FeLa<sub>2</sub>BaO<sub>5</sub> [P4/mbm] was studied in PBE+U, where its net spin moment equals 0.44 μB/atom.

AlGa<sub>2</sub>As<sub>2</sub>Sb [P3m1] (uniaxially strained by +1.5% along [11-20]) was studied in r2SCAN, where its lowest optical phonon frequency at Γ (imaginary shown as negative) equals 49.99 1/cm.